r2SCAN+U predicts that CrMnGeO$_{6}$ (Pnc2, No. 30) has a shear modulus μ of 143 GPa and a Young modulus of 360 GPa.

r2SCAN+U predicts that NiAl2GeO6 (R3) has a shear modulus μ of 135 GPa and a Young modulus of 341 GPa.

DFT-PBE gives D023 Al$_{3}$Ti a shear modulus μ of 84 GPa and a Young modulus of 199 GPa. When Al3Ti (DO_22, I4/mmm) is measured, the Young's modulus is 216 GPa (298 K). When Al3Ti (tI8, I4/mmm) is measured, the shear modulus is 93 GPa (polycrystal, average of single-crystal constants).

r2SCAN+rVV10 gives Na2LiBe3As3 (R3m) a shear modulus μ of 30 GPa and a Young modulus of 74 GPa.

DFT (r2SCAN) predicts that GaBeNi$_{2}$Ge (P3m1, No. 156) has a shear modulus μ of 81 GPa and a Young modulus of 206 GPa.

DFT (r2SCAN) predicts that CdNa$_{2}$Cl$_{4}$ (Pbam, No. 55) has a shear modulus μ of 12.3 GPa and a Young modulus of 32 GPa.

DFT-PBE gives orthorhombic Mo2 N1 Nd1 Si1 (#63) a shear modulus μ of 76 GPa and a Young modulus of 198 GPa.

DFT (r2SCAN) predicts that TlNi$_{2}$Y (Pmma, No. 51) has a shear modulus μ of 43 GPa and a Young modulus of 111 GPa.